At the DFT-PBEsol level, the (001) face of MnSi2 (I4/mmm, tetragonal) (7.3 Å slab) shows a surface energy of 2.31 J m⁻².